{"compound": "Rb3Bi", "system": "(110) film, about 10 Å thick", "method": "hybrid DFT (HSE06)", "ionization energy [eV]": 2.78}
{"compound": "Hf2TiS2Se4", "space_group": "C2/m", "system": "sheet, 2 layers", "method": "r2SCAN-L", "ionization energy [eV]": 5.68}
{"compound": "PtZrSSe₃", "space_group": "Cm, monoclinic", "system": "atomically thin sheet, 2 layers", "method": "LDA+SOC", "remark": "doubtful", "ionization energy [eV]": 5.24}
{"compound": "Ca3PbH2", "space_group": "Cmcm", "system": "(110) surface, 20.8 Å film", "method": "BEEF-vdW", "ionization energy [eV]": 3.15}
{"compound": "MgCa₂Se₃(100) surface", "space_group": "Immm, orthorhombic", "system": "4.0 Å film", "method": "vdW-DF3-opt1", "ionization energy [eV]": 5.09}
{"compound": "low-cristobalite beryllium fluoride(001) surface", "system": "9.9 Å film", "method": "v2-sregTM", "ionization energy [eV]": 9.52}
{"compound": "Ge₂Si(001) surface", "space_group": "P2/m, monoclinic", "system": "9.7 Å film, hydrogen-capped", "method": "HSE12s", "ionization energy [eV]": 4.93}
{"compound": "Bi₂In₃La(001) surface", "space_group": "C2/c, monoclinic", "system": "4.6 Å film", "method": "hybrid DFT (HSE06)", "ionization energy [eV]": 4.25}
{"compound": "strontium dithionate (SrS₂O₆)", "system": "atomically thin sheet", "method": "WC", "ionization energy [eV]": 7.92}
{"compound": "silver nitrate (AgNO₃)", "space_group": "P2₁2₁2, orthorhombic", "system": "(001) face, 10.2 Å film", "method": "DFT-LDA", "ionization energy [eV]": 6.81}
{"compound": "scandium(III) sulfide (Sc₂S₃)", "space_group": "Fddd, orthorhombic", "system": "(001) face, 10.9 Å film", "method": "DFT-LDA", "ionization energy [eV]": 5.73}
{"compound": "SnPo(110) surface", "space_group": "F4̄3m, cubic", "system": "7.6 Å film", "method": "DFT (r2SCAN)", "ionization energy [eV]": 4.49}
{"compound": "In₃P₂As(100) surface", "space_group": "C2, monoclinic", "system": "6.3 Å film", "method": "DFT (r2SCAN)", "ionization energy [eV]": 5.33}
{"compound": "Sb₂Te₅", "space_group": "C2/m, monoclinic", "system": "atomically thin sheet, 3 layers", "method": "DFT-LDA", "ionization energy [eV]": 5.17}
{"compound": "In₂S₂Se(001) surface", "space_group": "C2/c, monoclinic", "system": "14.9 Å film", "method": "TM", "ionization energy [eV]": 6.41}
{"compound": "ordered In₀.₅Al₀.₅Se(010) surface", "space_group": "Cc, monoclinic", "system": "4.3 Å film", "method": "DFT (PBEsol)", "ionization energy [eV]": 5.09}
{"compound": "PdLa₂O₂(100) surface", "space_group": "I4/mmm, tetragonal", "system": "7.9 Å film", "method": "vdW-DF2", "ionization energy [eV]": 3.14}
{"compound": "Ca3TaN3", "space_group": "Cmcm", "system": "(001) surface, 7.6 Å film", "method": "hybrid DFT (HSE06)", "ionization energy [eV]": 3.30}
{"compound": "PtSnTiS₆", "space_group": "R3, rhombohedral", "system": "atomically thin sheet, 2 layers", "method": "rVV10", "remark": "doubtful", "ionization energy [eV]": 6.45}
{"compound": "ordered InP₀.₅As₀.₅(010) surface", "space_group": "Pmn2₁, orthorhombic", "system": "17.0 Å film", "method": "hybrid DFT (HSE06)", "ionization energy [eV]": 5.31}
{"compound": "zirconium trisulfide (ZrS₃)", "space_group": "P2₁/m, monoclinic", "system": "atomically thin sheet, 2 layers", "method": "rVV10", "ionization energy [eV]": 6.14}
{"compound": "AlIn₄P₂Sb₃(010) surface", "space_group": "Imm2, orthorhombic", "system": "8.8 Å film", "method": "DFT (PBEsol)", "ionization energy [eV]": 4.52}
{"compound": "SrCa8Bi6", "space_group": "R-3", "system": "(0001) surface, 14.5 Å film", "method": "DFT (PBEsol)", "ionization energy [eV]": 3.41}
{"compound": "CaRbSb", "system": "(100)-oriented film, about 11 Å thick, with Ba for the outermost Ca", "method": "HSEsol", "ionization energy [eV]": 2.69}
{"compound": "ordered InTe₀.₅Se₀.₅", "space_group": "P3̄m1, trigonal", "system": "atomically thin sheet, 2 layers", "method": "DFT-LDA", "ionization energy [eV]": 5.65}
{"compound": "YClBr2", "space_group": "C2/m", "system": "sheet, 3 layers", "method": "rVV10", "ionization energy [eV]": 7.43}
{"compound": "cadmium oxide (CdO)", "space_group": "P6₃/mmc, hexagonal", "system": "(0001) face, 9.5 Å film", "method": "DFT-LDA", "ionization energy [eV]": 5.67}
{"compound": "CdBeSe₂(100) surface", "space_group": "Pna2₁, orthorhombic", "system": "13.5 Å film", "method": "TASK", "ionization energy [eV]": 6.10}
{"compound": "Bi3Sb3S2Te7", "space_group": "P1", "system": "sheet, 2 layers", "method": "optB86b-vdW", "remark": "doubtful", "ionization energy [eV]": 4.97}
{"compound": "BiKO₂(100) surface", "space_group": "C2/c, monoclinic", "system": "15.9 Å film", "method": "DFT (PBEsol)", "ionization energy [eV]": 5.29}
{"compound": "bismuth diselenide (BiSe₂)", "space_group": "C2/m, monoclinic", "system": "atomically thin sheet, 1 layer", "method": "DFT-LDA", "ionization energy [eV]": 5.57}
{"compound": "SnCdGe₂O₆(001) surface", "space_group": "C2/c, monoclinic", "system": "7.9 Å film", "method": "SG4", "ionization energy [eV]": 5.19}